DFT results

CrB-type NbB in Cmcm (crystal structure from r2SCAN, cell edges c, a, b in order of increasing length) was studied in HSE, where its vF (Fermi-surface average) equals 7.88 ×10⁵ m/s.